| formula | symmetry | system | functional | density of states within about 0.2 eV of the Fermi level [states/eV per atom] | mean Fermi velocity [10⁵ m/s] | spin polarisation near the Fermi level [%] | largest spin moment on one atom [μB] | energy relative to the unstrained cell [meV/atom] | mean in-plane stress, positive in tension [GPa] | experiment |
|---|---|---|---|---|---|---|---|---|---|---|
| Heusler MnCo₂Si | Fm3̄m | +1% biaxial strain in the (001) plane, other dimensions held | r2SCAN | 0.288 | 5.528 | 97.77 | 3.179 | 3.461 | 4.988 | unstrained MnCo2Si (Heusler, Fm-3m): ordered moment = 3.57 μB (for Mn) |